Simulation summary

r²SCAN gives ScLiO2 (space group P63/mmc, hexagonal) an electron effective mass m* of 0.59 m0.